Relaxed structures from a DFT study of a Ga vacancy near the interface of pseudomorphic Al0.5Ga0.5N on GaN(0001)

They can include metastable forms and reference structures, such as a clean host or a free molecule. Learned potentials proposed many of the starting structures, and made any amorphous part.

A periodic cell (Al40Ga119N160, net moment 1 μB), relaxed in HSE06:
319
Lattice="12.7344 0 0 0 11.0283 0 0 0 25.6158" pbc="T T T"
N 0.001 1.84 0.725
N 3.18 1.838 0.681
N 6.369 1.84 0.726
N 9.548 1.838 0.681
N 1.589 4.595 0.68
N 4.777 4.598 0.726
N 7.957 4.595 0.681
N 11.144 4.598 0.725
N 3.185 7.354 0.725
N 6.365 7.352 0.681
N 9.552 7.355 0.726
N 12.731 7.352 0.681
N 1.592 10.112 0.725
N 4.773 10.109 0.681
N 7.961 10.111 0.726
N 11.139 10.109 0.681
Ga 1.595 0.923 1.348
Ga 4.769 0.917 1.334
Ga 7.964 0.923 1.347
Ga 11.137 0.917 1.335
Ga 0.004 3.681 1.347
Ga 3.178 3.675 1.334
Ga 6.372 3.681 1.347
Ga 9.546 3.675 1.335
Ga 1.585 6.432 1.334
Ga 4.779 6.438 1.348
Ga 7.954 6.432 1.335
Ga 11.147 6.437 1.349
Ga 3.187 9.194 1.347
Ga 6.362 9.189 1.334
Ga 9.555 9.194 1.349
Ga 12.728 9.188 1.335
N 1.592 0.921 3.302
N 4.773 0.918 3.294
N 7.962 0.92 3.302
N 11.14 0.918 3.294
N 0.001 3.679 3.3
N 3.181 3.676 3.293
N 6.37 3.679 3.302
N 9.55 3.676 3.295
N 1.589 6.434 3.292
N 4.777 6.436 3.302
N 7.958 6.434 3.294
N 11.144 6.435 3.303
N 3.184 9.193 3.3
N 6.366 9.191 3.294
N 9.553 9.192 3.304
N 12.731 9.189 3.294
Ga 3.183 1.84 3.931
Ga 6.367 1.838 3.926
Ga 9.552 1.84 3.935
Ga 12.732 1.84 3.929
Ga 1.591 4.598 3.932
Ga 4.774 4.596 3.928
Ga 7.962 4.597 3.933
Ga 11.143 4.596 3.933
Ga 0.001 7.353 3.936
Ga 3.18 7.353 3.929
Ga 6.369 7.354 3.932
Ga 9.551 7.352 3.933
Ga 1.589 10.109 3.929
Ga 4.775 10.109 3.931
Ga 7.958 10.109 3.931
Ga 11.144 10.111 3.936
N 3.183 1.839 5.889
N 6.37 1.837 5.883
N 9.552 1.839 5.892
N 12.731 1.841 5.885
N 1.591 4.597 5.886
N 4.776 4.597 5.888
N 7.963 4.597 5.889
N 11.144 4.596 5.89
N 0 7.352 5.892
N 3.18 7.355 5.885
N 6.37 7.355 5.889
N 9.552 7.352 5.892
N 1.59 10.108 5.887
N 4.775 10.108 5.889
N 7.96 10.11 5.891
N 11.143 10.11 5.893
Ga 1.585 0.918 6.514
Ga 4.778 0.918 6.513
Ga 7.96 0.919 6.523
Ga 11.144 0.92 6.526
Ga 0.003 3.678 6.532
Ga 3.178 3.681 6.516
Ga 6.371 3.675 6.512
Ga 9.555 3.678 6.527
Ga 1.592 6.431 6.532
Ga 4.773 6.441 6.513
Ga 7.96 6.434 6.525
Ga 11.144 6.432 6.53
Ga 0 9.188 6.527
Ga 3.181 9.191 6.524
Ga 6.368 9.192 6.524
Ga 9.552 9.19 6.526
N 1.583 0.919 8.471
N 4.781 0.919 8.469
N 7.959 0.919 8.485
N 11.141 0.918 8.483
N 0.005 3.675 8.482
N 3.182 3.679 8.476
N 6.372 3.672 8.47
N 9.553 3.677 8.483
N 1.596 6.432 8.479
N 4.772 6.443 8.47
N 7.958 6.433 8.485
N 11.144 6.432 8.488
N -0.001 9.189 8.484
N 3.182 9.196 8.486
N 6.366 9.192 8.483
N 9.55 9.188 8.486
Ga 3.18 1.85 9.065
Ga 6.366 1.838 9.108
Ga 9.553 1.841 9.114
Ga 12.731 1.845 9.117
Ga 4.766 4.595 9.064
Ga 7.962 4.594 9.112
Ga 11.152 4.592 9.127
Ga 0.008 7.347 9.125
Ga 9.553 7.349 9.12
Ga 3.175 7.353 9.116
Ga 6.365 7.353 9.112
Ga 1.586 10.113 9.116
Ga 4.775 10.113 9.112
Ga 7.959 10.108 9.116
Ga 11.144 10.11 9.117
Ga 1.599 4.595 9.184
N 3.187 1.603 10.99
N 4.983 4.716 10.989
N 6.373 1.831 11.078
N 9.548 1.841 11.074
N 12.717 1.841 11.08
N 1.551 4.625 11.073
N 7.965 4.595 11.074
N 11.129 4.589 11.085
N 9.546 7.349 11.082
N 3.173 7.366 11.079
N 6.372 7.362 11.074
N 12.731 7.367 11.08
N 1.577 10.11 11.081
N 4.78 10.106 11.075
N 7.958 10.108 11.079
N 11.137 10.117 11.076
Ga 1.542 0.919 11.721
Ga 4.816 0.904 11.739
Ga 7.972 0.914 11.707
Ga 11.134 0.923 11.717
Ga 6.404 3.647 11.726
Ga 0.045 3.697 11.697
Ga 9.558 3.675 11.717
Ga 1.593 6.391 11.706
Ga 7.956 6.431 11.715
Ga 11.151 6.428 11.7
Ga 4.755 6.483 11.718
Ga 3.173 9.199 11.705
Ga 6.372 9.191 11.717
Ga 9.554 9.188 11.705
Ga 12.721 9.185 11.716
N 1.613 0.936 13.666
N 4.751 0.896 13.692
N 7.986 0.938 13.664
N 11.107 0.904 13.688
N 0.016 3.693 13.667
N 6.4 3.689 13.668
N 9.514 3.657 13.688
N 1.553 6.431 13.69
N 7.924 6.415 13.686
N 4.801 6.461 13.664
N 11.168 6.452 13.662
N 3.21 9.212 13.664
N 6.337 9.174 13.686
N 9.577 9.209 13.662
N 12.696 9.179 13.688
N 3.155 3.657 13.938
Al 3.179 1.783 14.284
Ga 6.373 1.837 14.295
Al 9.547 1.839 14.27
Ga 12.727 1.849 14.285
Al 1.543 4.625 14.26
Ga 4.813 4.623 14.287
Al 7.963 4.597 14.271
Ga 11.137 4.598 14.276
Ga 3.172 7.357 14.284
Al 6.368 7.356 14.269
Ga 9.552 7.354 14.278
Al 12.725 7.358 14.263
Ga 1.584 10.105 14.282
Al 4.774 10.098 14.271
Ga 7.962 10.111 14.282
Al 11.136 10.113 14.268
N 3.149 1.809 16.176
N 9.515 1.821 16.166
N 0.025 1.855 16.243
N 6.394 1.856 16.247
N 1.55 4.583 16.167
N 4.809 4.618 16.247
N 7.924 4.578 16.166
N 11.165 4.614 16.239
N 6.332 7.336 16.164
N 12.696 7.337 16.163
N 3.21 7.372 16.242
N 9.575 7.371 16.238
N 1.616 10.127 16.241
N 4.742 10.091 16.166
N 7.985 10.128 16.241
N 11.105 10.093 16.165
Al 1.587 0.919 16.811
Ga 4.769 0.91 16.818
Al 7.964 0.922 16.808
Ga 11.129 0.914 16.81
Ga 3.169 3.675 16.803
Al 6.374 3.68 16.811
Ga 9.54 3.672 16.81
Al 12.732 3.68 16.804
Ga 1.577 6.435 16.809
Al 4.778 6.444 16.809
Ga 7.948 6.43 16.809
Al 11.144 6.438 16.802
Al 3.185 9.196 16.806
Ga 6.357 9.186 16.811
Al 9.553 9.194 16.804
Ga 12.719 9.186 16.808
N 1.622 0.94 18.701
N 7.991 0.94 18.701
N 0.031 3.697 18.698
N 6.399 3.697 18.702
N 4.807 6.456 18.701
N 11.174 6.455 18.697
N 3.215 9.212 18.699
N 9.582 9.211 18.698
N 4.742 0.901 18.772
N 11.108 0.902 18.768
N 3.149 3.659 18.763
N 9.516 3.659 18.768
N 1.557 6.418 18.767
N 7.925 6.416 18.767
N 6.333 9.173 18.768
N 12.7 9.174 18.767
Ga 0.004 1.845 19.338
Al 3.175 1.837 19.336
Ga 6.375 1.844 19.341
Al 9.543 1.836 19.338
Al 1.583 4.594 19.334
Ga 4.78 4.601 19.337
Al 7.952 4.594 19.338
Ga 11.148 4.602 19.337
Ga 3.188 7.359 19.338
Al 6.36 7.35 19.338
Ga 9.557 7.359 19.337
Al 12.725 7.351 19.336
Ga 1.597 10.115 19.339
Al 4.767 10.106 19.339
Ga 7.966 10.115 19.339
Al 11.134 10.107 19.337
N 3.147 1.82 21.228
N 9.514 1.819 21.229
N 1.555 4.576 21.226
N 7.922 4.577 21.229
N 6.331 7.333 21.229
N 12.697 7.333 21.228
N 4.739 10.09 21.23
N 11.105 10.09 21.228
N 0.028 1.857 21.298
N 6.396 1.857 21.299
N 4.804 4.614 21.297
N 11.171 4.614 21.297
N 3.212 7.371 21.298
N 9.579 7.371 21.297
N 1.62 10.128 21.298
N 7.988 10.128 21.298
Al 1.595 0.924 21.867
Ga 4.763 0.915 21.867
Al 7.963 0.923 21.869
Ga 11.131 0.914 21.867
Al 0.004 3.681 21.867
Ga 3.171 3.672 21.866
Al 6.371 3.681 21.868
Ga 9.539 3.672 21.867
Ga 1.579 6.429 21.865
Al 4.779 6.438 21.867
Ga 7.947 6.429 21.867
Al 11.146 6.438 21.867
Al 3.187 9.195 21.868
Ga 6.356 9.186 21.867
Al 9.554 9.195 21.868
Ga 12.722 9.186 21.866
N 1.626 0.941 23.761
N 4.74 0.901 23.824
N 7.993 0.941 23.762
N 11.107 0.901 23.824
N 0.034 3.698 23.761
N 3.148 3.658 23.823
N 6.401 3.698 23.762
N 9.516 3.658 23.824
N 1.556 6.415 23.823
N 7.924 6.415 23.824
N 4.809 6.455 23.761
N 11.176 6.455 23.761
N 3.217 9.212 23.762
N 6.332 9.172 23.824
N 9.585 9.212 23.762
N 12.699 9.172 23.823
Ga 0.004 1.843 24.39
Al 3.179 1.837 24.399
Ga 6.372 1.843 24.391
Al 9.546 1.838 24.399
Al 1.587 4.595 24.399
Ga 4.779 4.6 24.391
Al 7.954 4.595 24.399
Ga 11.147 4.6 24.39
Ga 3.188 7.356 24.39
Al 6.362 7.351 24.399
Ga 9.555 7.357 24.391
Al 12.729 7.351 24.399
Ga 1.596 10.114 24.39
Al 4.771 10.108 24.399
Ga 7.964 10.114 24.391
Al 11.138 10.108 24.4

A periodic cell (Al40Ga119N160, charge -1, net moment 2 μB), relaxed in HSE06:
319
Lattice="12.7344 0 0 0 11.0283 0 0 0 25.6158" pbc="T T T"
N 0.002 1.84 0.723
N 3.182 1.838 0.677
N 6.37 1.84 0.721
N 9.549 1.838 0.679
N 1.59 4.595 0.677
N 4.778 4.597 0.72
N 7.957 4.596 0.678
N 11.144 4.598 0.723
N 3.186 7.354 0.721
N 6.366 7.352 0.677
N 9.553 7.355 0.724
N 12.732 7.352 0.679
N 1.593 10.112 0.722
N 4.774 10.109 0.677
N 7.962 10.111 0.724
N 11.14 10.109 0.68
Ga 1.597 0.923 1.344
Ga 4.771 0.917 1.33
Ga 7.964 0.923 1.345
Ga 11.137 0.917 1.333
Ga 0.005 3.681 1.345
Ga 3.179 3.675 1.33
Ga 6.373 3.68 1.343
Ga 9.546 3.674 1.332
Ga 1.587 6.432 1.331
Ga 4.781 6.437 1.343
Ga 7.954 6.432 1.332
Ga 11.147 6.437 1.346
Ga 3.189 9.195 1.343
Ga 6.363 9.188 1.332
Ga 9.556 9.194 1.349
Ga 12.729 9.189 1.332
N 1.594 0.921 3.299
N 4.775 0.919 3.289
N 7.963 0.921 3.299
N 11.14 0.919 3.292
N 0.002 3.679 3.299
N 3.183 3.677 3.289
N 6.371 3.679 3.296
N 9.55 3.676 3.291
N 1.59 6.435 3.29
N 4.779 6.437 3.296
N 7.959 6.434 3.291
N 11.144 6.436 3.3
N 3.186 9.194 3.296
N 6.367 9.191 3.291
N 9.553 9.192 3.303
N 12.732 9.191 3.292
Ga -0.001 1.839 3.927
Ga 3.186 1.84 3.931
Ga 6.369 1.84 3.927
Ga 9.552 1.841 3.936
Ga 1.594 4.598 3.931
Ga 4.777 4.598 3.927
Ga 7.961 4.598 3.934
Ga 11.141 4.597 3.931
Ga 0.001 7.355 3.934
Ga 3.185 7.355 3.927
Ga 6.37 7.355 3.934
Ga 9.55 7.353 3.935
Ga 1.592 10.109 3.93
Ga 4.778 10.11 3.932
Ga 7.959 10.11 3.934
Ga 11.144 10.111 3.937
N -0.001 1.838 5.882
N 3.187 1.84 5.885
N 6.372 1.839 5.879
N 9.553 1.841 5.891
N 1.593 4.599 5.886
N 4.779 4.599 5.878
N 7.963 4.599 5.886
N 11.142 4.598 5.886
N -0.001 7.356 5.888
N 3.185 7.358 5.879
N 6.372 7.355 5.886
N 9.552 7.353 5.892
N 1.593 10.109 5.886
N 4.779 10.109 5.886
N 7.961 10.111 5.89
N 11.144 10.111 5.893
Ga 1.591 0.92 6.518
Ga 4.784 0.92 6.517
Ga 7.96 0.921 6.53
Ga 11.143 0.922 6.53
Ga 3.192 3.682 6.517
Ga 6.369 3.678 6.526
Ga 9.55 3.68 6.532
Ga 12.733 3.676 6.519
Ga 1.596 6.442 6.518
Ga 4.777 6.437 6.526
Ga 7.958 6.434 6.534
Ga 11.144 6.434 6.532
Ga 0.002 9.193 6.53
Ga 3.186 9.193 6.53
Ga 6.369 9.19 6.532
Ga 9.551 9.191 6.532
N 1.589 0.922 8.471
N 4.785 0.922 8.466
N 7.963 0.919 8.485
N 11.146 0.92 8.485
N 0 3.674 8.471
N 3.193 3.683 8.469
N 6.374 3.671 8.465
N 9.555 3.679 8.484
N 1.597 6.444 8.467
N 4.773 6.446 8.465
N 7.958 6.434 8.486
N 11.147 6.434 8.489
N 0.003 9.193 8.485
N 3.185 9.2 8.486
N 6.37 9.194 8.484
N 9.553 9.19 8.488
Ga 0.003 1.841 9.121
Ga 6.369 1.847 9.123
Ga 9.553 1.842 9.122
Ga 3.192 1.856 9.072
Ga 1.611 4.596 9.073
Ga 7.952 4.593 9.132
Ga 11.146 4.593 9.127
Ga 9.548 7.348 9.128
Ga 0.009 7.352 9.124
Ga 3.191 7.354 9.124
Ga 6.361 7.35 9.133
Ga 1.595 10.116 9.127
Ga 4.781 10.119 9.124
Ga 7.958 10.111 9.128
Ga 11.145 10.11 9.122
Ga 4.787 4.605 9.168
N 3.186 1.598 10.987
N 1.386 4.719 10.987
N 4.867 4.652 11.028
N 6.378 1.842 11.079
N 9.56 1.841 11.077
N 12.728 1.833 11.083
N 7.983 4.592 11.08
N 11.142 4.59 11.086
N 0.003 7.359 11.08
N 3.189 7.367 11.08
N 6.378 7.378 11.081
N 9.553 7.35 11.085
N 1.585 10.105 11.086
N 4.788 10.117 11.079
N 7.964 10.118 11.085
N 11.145 10.111 11.078
Ga 1.559 0.913 11.748
Ga 7.964 0.93 11.713
Ga 11.134 0.914 11.727
Ga 12.717 3.65 11.748
Ga 6.321 3.703 11.703
Ga 9.544 3.677 11.727
Ga 4.775 6.388 11.702
Ga 7.946 6.426 11.714
Ga 11.148 6.432 11.713
Ga 3.197 9.198 11.714
Ga 6.373 9.19 11.726
Ga 9.551 9.189 11.712
Ga 12.729 9.189 11.727
Ga 4.819 0.927 11.753
Ga 1.618 6.469 11.752
N 1.614 0.929 13.681
N 4.748 0.9 13.7
N 7.99 0.939 13.669
N 11.111 0.901 13.694
N 0.021 3.691 13.681
N 6.398 3.694 13.665
N 9.519 3.658 13.695
N 1.559 6.421 13.7
N 7.928 6.416 13.688
N 4.806 6.454 13.666
N 11.172 6.45 13.669
N 3.214 9.209 13.67
N 6.338 9.175 13.694
N 9.58 9.208 13.668
N 12.7 9.172 13.694
N 3.129 3.645 13.879
Ga 4.725 4.568 14.235
Ga 0.005 1.841 14.299
Al 9.547 1.839 14.273
Al 3.179 1.871 14.276
Ga 6.365 1.854 14.284
Al 1.618 4.575 14.276
Al 7.944 4.592 14.264
Ga 11.141 4.596 14.29
Ga 3.195 7.345 14.284
Al 6.357 7.344 14.264
Al 12.733 7.348 14.275
Ga 9.548 7.351 14.28
Ga 1.596 10.107 14.291
Al 4.774 10.11 14.275
Ga 7.958 10.113 14.283
Al 11.139 10.108 14.273
N 3.148 1.782 16.197
N 9.516 1.819 16.171
N 6.395 1.853 16.248
N 1.524 4.594 16.197
N 7.926 4.576 16.168
N 6.336 7.335 16.167
N 12.693 7.337 16.172
N 3.209 7.369 16.248
N 9.577 7.37 16.243
N 4.744 10.084 16.173
N 7.987 10.127 16.245
N 11.106 10.091 16.171
N 0.025 1.853 16.256
N 4.817 4.62 16.251
N 11.161 4.612 16.25
N 1.614 10.118 16.25
Ga 3.171 3.67 16.74
Al 1.596 0.914 16.814
Ga 4.764 0.909 16.812
Al 7.959 0.923 16.804
Ga 11.13 0.914 16.812
Al 6.363 3.685 16.798
Ga 9.534 3.672 16.808
Al 12.732 3.683 16.814
Ga 1.577 6.429 16.812
Al 4.78 6.427 16.797
Ga 7.945 6.426 16.803
Al 11.143 6.436 16.805
Al 3.188 9.189 16.805
Ga 6.357 9.181 16.806
Al 9.552 9.193 16.803
Ga 12.72 9.183 16.811
N 1.617 0.934 18.711
N 7.992 0.937 18.702
N 0.024 3.693 18.711
N 3.147 3.656 18.749
N 6.402 3.694 18.702
N 4.808 6.457 18.701
N 11.173 6.453 18.703
N 3.216 9.211 18.704
N 9.582 9.209 18.701
N 4.746 0.897 18.777
N 11.106 0.899 18.774
N 9.515 3.657 18.773
N 1.557 6.42 18.778
N 7.925 6.414 18.769
N 6.335 9.171 18.771
N 12.698 9.171 18.774
Ga 0.004 1.841 19.338
Al 3.176 1.841 19.32
Ga 6.373 1.844 19.332
Al 9.542 1.835 19.335
Al 1.589 4.589 19.32
Ga 4.773 4.595 19.314
Al 7.949 4.591 19.333
Ga 11.146 4.599 19.337
Al 6.359 7.347 19.332
Al 12.726 7.349 19.337
Ga 3.191 7.356 19.333
Ga 9.555 7.356 19.334
Ga 1.597 10.112 19.337
Al 4.769 10.106 19.335
Ga 7.964 10.114 19.333
Al 11.134 10.105 19.336
N 3.147 1.818 21.223
N 9.514 1.818 21.23
N 1.555 4.574 21.223
N 7.923 4.576 21.229
N 6.332 7.332 21.228
N 12.696 7.332 21.232
N 4.739 10.088 21.231
N 11.105 10.089 21.231
N 0.027 1.855 21.302
N 6.397 1.856 21.299
N 4.804 4.612 21.29
N 11.17 4.614 21.301
N 3.213 7.37 21.299
N 9.579 7.371 21.299
N 1.62 10.125 21.302
N 7.988 10.127 21.299
Al 1.597 0.923 21.861
Ga 4.763 0.915 21.857
Al 7.962 0.922 21.864
Ga 11.131 0.913 21.864
Al 0.005 3.68 21.861
Ga 3.173 3.671 21.854
Al 6.369 3.68 21.859
Ga 9.538 3.671 21.862
Ga 1.581 6.426 21.858
Al 4.779 6.434 21.859
Ga 7.947 6.428 21.861
Al 11.145 6.437 21.865
Al 3.188 9.192 21.864
Ga 6.356 9.184 21.861
Al 9.554 9.193 21.865
Ga 12.723 9.184 21.864
N 1.627 0.94 23.759
N 4.741 0.9 23.82
N 7.994 0.94 23.761
N 11.108 0.9 23.824
N 0.035 3.698 23.759
N 3.149 3.657 23.818
N 6.402 3.698 23.758
N 9.516 3.657 23.823
N 1.557 6.414 23.82
N 7.925 6.414 23.822
N 4.81 6.454 23.757
N 11.176 6.455 23.762
N 3.218 9.211 23.761
N 6.333 9.171 23.822
N 9.585 9.211 23.761
N 12.699 9.171 23.824
Ga 0.005 1.842 24.385
Al 3.18 1.837 24.392
Ga 6.371 1.842 24.384
Al 9.546 1.837 24.396
Al 1.588 4.594 24.393
Ga 4.78 4.599 24.383
Al 7.954 4.594 24.394
Ga 11.147 4.599 24.386
Ga 3.188 7.355 24.384
Al 6.363 7.351 24.394
Ga 9.555 7.356 24.388
Al 12.731 7.351 24.395
Ga 1.597 10.114 24.386
Al 4.772 10.108 24.394
Ga 7.964 10.113 24.387
Al 11.138 10.108 24.397

A periodic cell (Al40Ga119N160, charge -2, net moment 1 μB), relaxed in HSE06:
319
Lattice="12.7344 0 0 0 11.0283 0 0 0 25.6158" pbc="T T T"
N 0.001 1.84 0.719
N 3.181 1.838 0.671
N 6.37 1.84 0.717
N 9.549 1.838 0.676
N 1.589 4.595 0.672
N 4.777 4.597 0.716
N 7.957 4.595 0.675
N 11.144 4.597 0.72
N 3.185 7.354 0.717
N 6.365 7.352 0.674
N 9.553 7.354 0.722
N 12.732 7.352 0.676
N 1.593 10.111 0.718
N 4.774 10.109 0.673
N 7.961 10.111 0.721
N 11.14 10.108 0.677
Ga 1.597 0.923 1.344
Ga 4.77 0.917 1.33
Ga 7.963 0.923 1.346
Ga 11.137 0.917 1.333
Ga 0.005 3.68 1.345
Ga 3.179 3.674 1.329
Ga 6.372 3.68 1.344
Ga 9.545 3.674 1.333
Ga 1.587 6.431 1.332
Ga 4.78 6.437 1.344
Ga 7.953 6.431 1.334
Ga 11.147 6.437 1.348
Ga 3.189 9.194 1.343
Ga 6.362 9.188 1.333
Ga 9.555 9.194 1.35
Ga 12.729 9.188 1.333
N 1.594 0.92 3.294
N 4.774 0.918 3.284
N 7.962 0.92 3.296
N 11.14 0.917 3.289
N 0.002 3.678 3.296
N 3.182 3.676 3.284
N 6.37 3.678 3.293
N 9.549 3.675 3.289
N 1.59 6.433 3.288
N 4.778 6.436 3.293
N 7.958 6.433 3.289
N 11.144 6.435 3.299
N 3.186 9.193 3.293
N 6.366 9.19 3.288
N 9.553 9.191 3.301
N 12.732 9.19 3.29
Ga 0 1.837 3.932
Ga 3.186 1.839 3.935
Ga 6.367 1.838 3.932
Ga 9.552 1.839 3.94
Ga 1.595 4.596 3.937
Ga 4.776 4.596 3.932
Ga 7.96 4.596 3.939
Ga 11.142 4.595 3.935
Ga 0.001 7.354 3.939
Ga 3.184 7.355 3.932
Ga 6.369 7.354 3.939
Ga 9.55 7.351 3.939
Ga 1.593 10.109 3.935
Ga 4.777 10.111 3.938
Ga 7.957 10.11 3.938
Ga 11.144 10.11 3.941
N 3.185 1.838 5.878
N 6.37 1.838 5.877
N 9.552 1.839 5.89
N 12.732 1.837 5.879
N 1.595 4.596 5.885
N 4.778 4.597 5.877
N 7.962 4.597 5.886
N 11.142 4.596 5.886
N -0.001 7.354 5.888
N 3.185 7.358 5.879
N 6.371 7.354 5.886
N 9.552 7.351 5.892
N 1.593 10.108 5.883
N 4.777 10.109 5.884
N 7.96 10.109 5.889
N 11.144 10.109 5.892
Ga 1.594 0.921 6.534
Ga 4.777 0.921 6.535
Ga 7.956 0.921 6.537
Ga 11.145 0.92 6.536
Ga 0.001 3.673 6.526
Ga 3.193 3.673 6.536
Ga 6.366 3.675 6.534
Ga 9.55 3.678 6.538
Ga 1.597 6.438 6.526
Ga 4.775 6.434 6.534
Ga 7.957 6.432 6.54
Ga 11.145 6.432 6.538
Ga 0.005 9.192 6.538
Ga 3.186 9.194 6.54
Ga 6.365 9.191 6.54
Ga 9.55 9.19 6.538
N 1.583 0.919 8.467
N 4.785 0.922 8.465
N 7.962 0.918 8.486
N 11.142 0.917 8.486
N 0 3.671 8.472
N 3.194 3.674 8.469
N 6.374 3.67 8.466
N 9.554 3.676 8.486
N 1.598 6.44 8.47
N 4.773 6.446 8.466
N 7.958 6.431 8.488
N 11.146 6.429 8.491
N 0.003 9.188 8.487
N 3.184 9.2 8.489
N 6.369 9.193 8.485
N 9.551 9.186 8.49
Ga 0.009 1.834 9.129
Ga 6.359 1.844 9.132
Ga 9.551 1.838 9.129
Ga 1.622 4.583 9.081
Ga 7.947 4.588 9.14
Ga 11.15 4.587 9.133
Ga 0.012 7.349 9.131
Ga 9.548 7.345 9.134
Ga 3.192 7.356 9.131
Ga 6.359 7.35 9.141
Ga 1.596 10.123 9.144
Ga 4.778 10.128 9.142
Ga 7.955 10.11 9.133
Ga 11.147 10.107 9.127
Ga 3.188 1.842 9.18
Ga 4.777 4.597 9.181
N 3.17 1.699 11.029
N 1.381 4.723 10.988
N 4.897 4.686 11.03
N 6.37 1.839 11.082
N 9.558 1.834 11.083
N 12.725 1.821 11.085
N 7.991 4.587 11.086
N 11.146 4.582 11.09
N 0 7.348 11.085
N 9.556 7.346 11.089
N 3.192 7.368 11.085
N 6.395 7.387 11.085
N 1.567 10.082 11.093
N 4.801 10.105 11.088
N 7.97 10.119 11.088
N 11.141 10.103 11.081
Ga 1.632 0.936 11.709
Ga 7.949 0.932 11.712
Ga 11.142 0.909 11.726
Ga 4.73 0.965 11.713
Ga 12.73 3.634 11.744
Ga 6.314 3.696 11.7
Ga 9.548 3.669 11.727
Ga 4.787 6.404 11.703
Ga 7.947 6.42 11.714
Ga 11.15 6.422 11.714
Ga 3.196 9.211 11.706
Ga 6.372 9.199 11.726
Ga 9.55 9.187 11.712
Ga 12.73 9.184 11.728
Ga 1.624 6.469 11.753
N 1.614 0.929 13.678
N 4.746 0.902 13.699
N 7.99 0.94 13.673
N 11.11 0.9 13.698
N 0.025 3.692 13.683
N 6.401 3.695 13.669
N 9.522 3.657 13.699
N 1.559 6.426 13.705
N 7.931 6.415 13.693
N 11.172 6.448 13.674
N 4.811 6.464 13.672
N 3.214 9.211 13.672
N 6.343 9.178 13.701
N 9.58 9.207 13.672
N 12.697 9.169 13.7
N 3.135 3.666 13.956
Ga 4.736 4.579 14.236
Ga 0.014 1.836 14.287
Ga 6.353 1.85 14.271
Al 9.547 1.837 14.269
Al 3.179 1.875 14.253
Al 1.615 4.583 14.285
Al 7.946 4.59 14.262
Ga 11.145 4.592 14.287
Al -0.001 7.351 14.275
Ga 3.197 7.352 14.281
Al 6.361 7.351 14.264
Ga 9.549 7.35 14.278
Ga 1.596 10.116 14.278
Al 4.774 10.12 14.262
Ga 7.958 10.116 14.28
Al 11.14 10.108 14.271
N 3.147 1.776 16.196
N 9.516 1.819 16.173
N 6.395 1.855 16.247
N 1.512 4.603 16.209
N 7.929 4.577 16.17
N 6.34 7.338 16.172
N 12.692 7.339 16.176
N 9.578 7.371 16.247
N 4.745 10.084 16.171
N 7.989 10.129 16.248
N 11.105 10.093 16.173
N 0.024 1.855 16.256
N 4.829 4.63 16.263
N 11.159 4.612 16.253
N 3.21 7.37 16.252
N 1.613 10.117 16.25
Ga 3.172 3.671 16.698
Al 1.597 0.915 16.805
Ga 4.763 0.911 16.801
Al 7.958 0.925 16.798
Ga 11.131 0.916 16.805
Al 6.365 3.685 16.794
Ga 9.534 3.672 16.803
Al 12.729 3.682 16.813
Ga 1.577 6.434 16.812
Al 4.783 6.431 16.796
Ga 7.946 6.426 16.799
Al 11.144 6.436 16.802
Al 3.188 9.192 16.797
Ga 6.357 9.185 16.8
Al 9.552 9.194 16.8
Ga 12.722 9.185 16.804
N 1.615 0.934 18.709
N 7.993 0.938 18.701
N 0.022 3.692 18.713
N 3.147 3.658 18.738
N 6.405 3.694 18.703
N 4.808 6.461 18.704
N 11.173 6.453 18.704
N 3.216 9.213 18.702
N 9.582 9.209 18.702
N 4.747 0.898 18.775
N 11.105 0.899 18.773
N 9.515 3.657 18.773
N 1.557 6.424 18.781
N 7.926 6.415 18.77
N 6.336 9.173 18.771
N 12.697 9.172 18.774
Ga 0.004 1.841 19.332
Al 3.176 1.845 19.306
Ga 6.373 1.844 19.326
Al 9.542 1.835 19.33
Al 1.592 4.588 19.309
Ga 4.77 4.595 19.301
Al 7.949 4.591 19.329
Ga 11.146 4.599 19.333
Al 6.359 7.349 19.328
Ga 3.191 7.359 19.328
Ga 9.555 7.356 19.329
Al 12.726 7.35 19.333
Ga 1.597 10.114 19.33
Al 4.769 10.108 19.328
Ga 7.964 10.115 19.328
Al 11.134 10.106 19.331
N 3.147 1.819 21.216
N 9.514 1.819 21.229
N 1.555 4.575 21.218
N 7.923 4.577 21.228
N 6.333 7.333 21.227
N 12.695 7.333 21.231
N 4.739 10.088 21.228
N 11.105 10.09 21.229
N 0.027 1.855 21.3
N 6.397 1.856 21.297
N 4.804 4.613 21.285
N 11.169 4.615 21.301
N 3.213 7.371 21.298
N 9.579 7.371 21.298
N 1.62 10.126 21.299
N 7.989 10.128 21.297
Ga 4.762 0.916 21.85
Ga 3.173 3.672 21.846
Al 1.597 0.924 21.854
Al 7.961 0.923 21.86
Ga 11.131 0.914 21.86
Al 0.005 3.681 21.855
Al 6.367 3.681 21.853
Ga 9.538 3.671 21.859
Ga 1.581 6.425 21.852
Al 4.779 6.434 21.853
Ga 7.947 6.428 21.858
Al 11.145 6.437 21.862
Al 3.187 9.193 21.86
Ga 6.356 9.185 21.857
Al 9.554 9.194 21.861
Ga 12.723 9.185 21.859
N 1.627 0.941 23.754
N 4.74 0.9 23.815
N 7.994 0.94 23.758
N 11.107 0.9 23.821
N 0.035 3.698 23.755
N 3.149 3.657 23.813
N 6.402 3.698 23.753
N 9.516 3.657 23.821
N 1.557 6.414 23.817
N 7.925 6.415 23.82
N 4.81 6.454 23.753
N 11.176 6.455 23.76
N 3.218 9.212 23.757
N 6.333 9.171 23.819
N 9.585 9.211 23.759
N 12.699 9.172 23.821
Ga 0.005 1.842 24.382
Al 3.18 1.838 24.389
Ga 6.371 1.843 24.381
Al 9.546 1.837 24.394
Al 1.589 4.594 24.389
Ga 4.779 4.599 24.379
Al 7.954 4.594 24.392
Ga 11.148 4.599 24.384
Ga 3.188 7.355 24.381
Al 6.362 7.351 24.392
Ga 9.555 7.356 24.387
Al 12.731 7.351 24.393
Ga 1.597 10.114 24.383
Al 4.771 10.109 24.39
Ga 7.963 10.113 24.385
Al 11.138 10.108 24.395
